Simulation summary

Formula & System & Theory & Remark & Result \\
\hline
elementary step SiClI$_3$* → SiClI$_2$* + I* on Si-terminated MoSi$_2$(10$\bar{1}$1) (hexagonal phase) & - & harmonic transition-state theory on optB88-vdW//rev-vdW-DF2 & the same calculation in rev-vdW-DF2 missed its lab check on barriers; the saddle has no imaginary mode on a rigid slab & log10 of the forward rate constant in s⁻¹ at 200 °C 9.4; log10 of the forward rate constant in s⁻¹ at 300 °C 10.0; log10 of the forward rate constant in s⁻¹ at 400 °C 10.4; reactive sticking coefficient at 300 °C (log10) -0.6 \\
the reaction Zn(C2H5)* + RhCl3* → Zn(C2H5)Cl* + RhCl2* on Rh(111) & - & harmonic transition-state theory on RPBE//rev-vdW-DF2 & only an estimate, as no saddle converged; a reactant or product has no intact minimum & 200 °C forward rate constant per site at unit coverages, log10(k/s⁻¹) 11.0; 300 °C forward rate constant per site at unit coverages, log10(k/s⁻¹) 11.3; 400 °C forward rate constant per site at unit coverages, log10(k/s⁻¹) 11.4 \\
RuO(CH$_2$CHCHCH$_2$)* → RuO* + CH$_2$CHCHCH$_2$* on Ru(0001) & - & harmonic transition-state theory on RPBE//rev-vdW-DF2 & - & log10 of the forward rate constant in s⁻¹ at 200 °C 7.7; log10 of the forward rate constant in s⁻¹ at 300 °C 8.7; log10 of the forward rate constant in s⁻¹ at 400 °C 9.4; log10 of the backward rate constant in site⁻¹ s⁻¹ at 300 °C and unit coverages 7.2 \\
elementary step AlF$_3$* → AlF$_2$* + F* at the Al/Rh-terminated (110) surface of RhAl & - & harmonic transition-state theory on optB88-vdW//rev-vdW-DF2 & the same calculation in rev-vdW-DF2 missed its lab check on barriers & log10 of the forward rate constant in s⁻¹ at 200 °C 6.3; log10 of the forward rate constant in s⁻¹ at 300 °C 7.6; log10 of the forward rate constant in s⁻¹ at 400 °C 8.5; log10 of the backward rate constant in site⁻¹ s⁻¹ at 300 °C and unit coverages 11.4; reactive sticking coefficient at 300 °C (log10) 0.0 \\
CH$_3$NH(ads) → CH$_3$N(ads) + H(ads) on Si-terminated NiSi$_2$(111) & - & harmonic transition-state theory on optB88-vdW//rev-vdW-DF2 & the same calculation in rev-vdW-DF2 missed its lab check on barriers & log10 of the forward rate constant in s⁻¹ at 200 °C -3.8; log10 of the forward rate constant in s⁻¹ at 300 °C -1.1; log10 of the forward rate constant in s⁻¹ at 400 °C 0.9; log10 of the backward rate constant in site⁻¹ s⁻¹ at 300 °C and unit coverages 6.7 \\
reaction Al(CH3CH(CH2)CH3)2(CH3CH(CH3)O)* → Al(CH3CH(CH2)CH3)2* + CH3CH(CH3)O* on Al-terminated Al3Ti(110) & - & harmonic transition-state theory on RPBE//rev-vdW-DF2 & - & log10 of the forward rate constant in s⁻¹ at 200 °C 5.7; log10 of the forward rate constant in s⁻¹ at 300 °C 6.9; log10 of the forward rate constant in s⁻¹ at 400 °C 7.7; log10 of the backward rate constant in site⁻¹ s⁻¹ at 300 °C and unit coverages 5.7; reactive sticking coefficient at 300 °C (log10) -9.7 \\
reaction SiClF$_3$(a) → SiClF$_2$(a) + F(a) on δ-Ni$_2$Si(100), Ni termination, b < a < c axis convention & - & harmonic transition-state theory on optB88-vdW//rev-vdW-DF2 & the same calculation in rev-vdW-DF2 missed its lab check on barriers; DFT didn't follow the whole path & log10 of the forward rate constant in s⁻¹ at 200 °C 3.9; log10 of the forward rate constant in s⁻¹ at 300 °C 5.3; log10 of the forward rate constant in s⁻¹ at 400 °C 6.3; log10 of the backward rate constant in site⁻¹ s⁻¹ at 300 °C and unit coverages 1.7; reactive sticking coefficient at 300 °C (log10) -6.2 \\
reaction Ni(CH2CHCH2)(Cp)* → Ni(CH2CHCH2)* + (Cp)* on Al/Ni-terminated NiAl(110) & - & harmonic transition-state theory on optB88-vdW//rev-vdW-DF2 & the same calculation in rev-vdW-DF2 missed its lab check on barriers; the saddle is mainly another motion than the bond's breaking & log10 of the forward rate constant in s⁻¹ at 200 °C -0.1; log10 of the forward rate constant in s⁻¹ at 300 °C 2.0; log10 of the forward rate constant in s⁻¹ at 400 °C 3.6; log10 of the backward rate constant in site⁻¹ s⁻¹ at 300 °C and unit coverages -3.8; reactive sticking coefficient at 300 °C (log10) -8.9 \\
Cl–H bond scission of HCl* to Cl* + H* over the Al termination of θ-CuAl$_2$(001) & - & harmonic transition-state theory on optB88-vdW//rev-vdW-DF2 & the same calculation in rev-vdW-DF2 missed its lab check on barriers & log10 of the forward rate constant in s⁻¹ at 200 °C 11.9; log10 of the forward rate constant in s⁻¹ at 300 °C 11.9; log10 of the forward rate constant in s⁻¹ at 400 °C 11.9; log10 of the backward rate constant in site⁻¹ s⁻¹ at 300 °C and unit coverages -1.7; reactive sticking coefficient at 300 °C (log10) -0.4 \\
the reaction BHF* → BF* + H* on Pt(111) & - & harmonic transition-state theory on r2SCAN+rVV10//rev-vdW-DF2 & the same calculation in rev-vdW-DF2 missed its lab check on barriers; the saddle is mainly another motion than the bond's breaking & log10 of the forward rate constant in s⁻¹ at 200 °C 11.8; log10 of the forward rate constant in s⁻¹ at 300 °C 11.8; log10 of the forward rate constant in s⁻¹ at 400 °C 11.9; log10 of the backward rate constant in site⁻¹ s⁻¹ at 300 °C and unit coverages -2.0 \\
the reaction CH2CCCHCHCHCC* → CH2CCCHCHCH* + C2* on Al/Ir-terminated IrAl(110) & - & harmonic transition-state theory on optB88-vdW//rev-vdW-DF2 & the same calculation in rev-vdW-DF2 missed its lab check on barriers & log10 of the forward rate constant in s⁻¹ at 200 °C -0.3; log10 of the forward rate constant in s⁻¹ at 300 °C 2.0; log10 of the forward rate constant in s⁻¹ at 400 °C 3.6; log10 of the backward rate constant in site⁻¹ s⁻¹ at 300 °C and unit coverages 3.2 \\
decomposition of surface-bound CH$_3$O to surface-bound CH$_3$ and oxygen adatom on Mo(110) & - & harmonic transition-state theory on rev-vdW-DF2 & this method missed its lab check on barriers; a stray imaginary mode, so a lower structure may lie near & log10 of the forward rate constant in s⁻¹ at 200 °C 2.1; log10 of the forward rate constant in s⁻¹ at 300 °C 4.2; log10 of the forward rate constant in s⁻¹ at 400 °C 5.7; log10 of the backward rate constant in site⁻¹ s⁻¹ at 300 °C and unit coverages -9.7 \\
the reaction CH3NH* → CH3N* + H* on Ni/Si-terminated NiSi(111) & - & harmonic transition-state theory on rev-vdW-DF2 & this method missed its lab check on barriers & log10 of the forward rate constant in s⁻¹ at 200 °C 5.8; log10 of the forward rate constant in s⁻¹ at 300 °C 6.8; log10 of the forward rate constant in s⁻¹ at 400 °C 7.6; log10 of the backward rate constant in site⁻¹ s⁻¹ at 300 °C and unit coverages 4.3 \\
reaction HiPr-amd* → iPr-amd* + H* on Si-terminated CoSi2(111) & HiPr-amd: N,N'-diisopropylacetamidine, iPr-amd: N,N'-diisopropylacetamidinate & harmonic transition-state theory on r2SCAN+rVV10//rev-vdW-DF2 & the same calculation in rev-vdW-DF2 missed its lab check on barriers; the barrier may be too low, as DFT didn't follow the whole path & log10 of the forward rate constant in s⁻¹ at 200 °C 5.4; log10 of the forward rate constant in s⁻¹ at 300 °C 6.7; log10 of the forward rate constant in s⁻¹ at 400 °C 7.7; log10 of the backward rate constant in site⁻¹ s⁻¹ at 300 °C and unit coverages 2.4; reactive sticking coefficient at 300 °C (log10) 0.0 \\
the reaction SiH3CH3* → SiH2CH3* + H* on W(110) & - & harmonic transition-state theory on rev-vdW-DF2 & this method missed its lab check on barriers; it probably has a faster way to split & log10 of the forward rate constant in s⁻¹ at 200 °C 12.8; log10 of the forward rate constant in s⁻¹ at 300 °C 12.8; log10 of the forward rate constant in s⁻¹ at 400 °C 12.8; log10 of the backward rate constant in site⁻¹ s⁻¹ at 300 °C and unit coverages 9.8; reactive sticking coefficient at 300 °C (log10) 0.0 \\
SiIOCH$_3$(ads) → SiOCH$_3$(ads) + I(ads) on Si-terminated NbSi$_2$(10$\bar{1}$2) & - & harmonic transition-state theory on r2SCAN+rVV10//rev-vdW-DF2 & the same calculation in rev-vdW-DF2 missed its lab check on barriers; the surface itself rearranges & log10 of the forward rate constant in s⁻¹ at 200 °C 13.0; log10 of the forward rate constant in s⁻¹ at 300 °C 13.1; log10 of the forward rate constant in s⁻¹ at 400 °C 13.1 \\
dissociation of adsorbed AlBrI$_2$ into adsorbed AlBrI and an adsorbed I atom on Al-terminated γ-TiAl(110) & - & harmonic transition-state theory on optB88-vdW//rev-vdW-DF2 & the same calculation in rev-vdW-DF2 missed its lab check on barriers; the saddle is mainly another motion than the bond's breaking & log10 of the forward rate constant in s⁻¹ at 200 °C 11.9; log10 of the forward rate constant in s⁻¹ at 300 °C 12.0; log10 of the forward rate constant in s⁻¹ at 400 °C 12.0; log10 of the backward rate constant in site⁻¹ s⁻¹ at 300 °C and unit coverages 11.4; reactive sticking coefficient at 300 °C (log10) 0.0 \\
the reaction CuCl* → Cu* + Cl* on Cu(111) & - & harmonic transition-state theory on RPBE//rev-vdW-DF2 & it probably has a faster way to split & log10 of the forward rate constant in s⁻¹ at 200 °C 9.8; log10 of the forward rate constant in s⁻¹ at 300 °C 10.3; log10 of the forward rate constant in s⁻¹ at 400 °C 10.6; log10 of the backward rate constant in site⁻¹ s⁻¹ at 300 °C and unit coverages 11.5; reactive sticking coefficient at 300 °C (log10) 0.0 \\
CH$_3$C(O)CHC(CH$_2$)O* → CH$_3$CCHC(CH$_2$)O* + O* on the Sc/Si-terminated ScSi(010) surface (lattice constants c < a < b) & - & harmonic transition-state theory on optB88-vdW//rev-vdW-DF2 & the same calculation in rev-vdW-DF2 missed its lab check on barriers; the program warned about an electronic state; the surface itself rearranges & log10 of the forward rate constant in s⁻¹ at 200 °C -0.2; log10 of the forward rate constant in s⁻¹ at 300 °C 2.0; log10 of the forward rate constant in s⁻¹ at 400 °C 3.5; log10 of the backward rate constant in site⁻¹ s⁻¹ at 300 °C and unit coverages 0.9 \\
the reaction CH2C* → CH2* + C* on Co/Si-terminated CoSi(100) & - & harmonic transition-state theory on rev-vdW-DF2 & this method missed its lab check on barriers & log10 of the forward rate constant in s⁻¹ at 200 °C -6.5; log10 of the forward rate constant in s⁻¹ at 300 °C -3.1; log10 of the forward rate constant in s⁻¹ at 400 °C -0.7 \\
reaction O2* → 2 O* on Ru/Si-terminated CsCl-type RuSi(110) & - & harmonic transition-state theory on optB88-vdW//rev-vdW-DF2 & the same calculation in rev-vdW-DF2 missed its lab check on barriers; it probably has a faster way to split; no saddle was found on the path & log10 of the forward rate constant in s⁻¹ at 200 °C 13.0; log10 of the forward rate constant in s⁻¹ at 300 °C 13.1; log10 of the forward rate constant in s⁻¹ at 400 °C 13.1; log10 of the backward rate constant in site⁻¹ s⁻¹ at 300 °C and unit coverages -19.3; reactive sticking coefficient at 300 °C (log10) 0.0 \\
F atom transfer from adsorbed TiF$_3$ to the Si-terminated C54-TiSi$_2$(111) surface, leaving TiF$_2$* & - & harmonic transition-state theory on rev-vdW-DF2 & this method missed its lab check on barriers; the saddle has no imaginary mode on a rigid slab & log10 of the forward rate constant in s⁻¹ at 200 °C 6.1; log10 of the forward rate constant in s⁻¹ at 300 °C 7.2; log10 of the forward rate constant in s⁻¹ at 400 °C 8.0; log10 of the backward rate constant in site⁻¹ s⁻¹ at 300 °C and unit coverages 10.0 \\
CH$_3$C(CH)N(ads) → CH$_3$CCH(ads) + N(ads) on Si-terminated Mo$_3$Si(110) & - & harmonic transition-state theory on rev-vdW-DF2 & this method missed its lab check on barriers & log10 of the forward rate constant in s⁻¹ at 200 °C -0.8; log10 of the forward rate constant in s⁻¹ at 300 °C 1.7; log10 of the forward rate constant in s⁻¹ at 400 °C 3.4; log10 of the backward rate constant in site⁻¹ s⁻¹ at 300 °C and unit coverages 7.5 \\
amidinate ligand transfer to the Ni(111) surface (AlH$_2$(Me-amd)* → AlH$_2$* + Me-amd*) & Me-amd: N,N'-dimethylacetamidinate & harmonic transition-state theory on rev-vdW-DF2 & this method missed its lab check on barriers; a reactant or product has no intact minimum; further bonds break past the saddle & log10 of the forward rate constant in s⁻¹ at 200 °C 4.6; log10 of the forward rate constant in s⁻¹ at 300 °C 6.1; log10 of the forward rate constant in s⁻¹ at 400 °C 7.1; reactive sticking coefficient at 300 °C (log10) 0.0 \\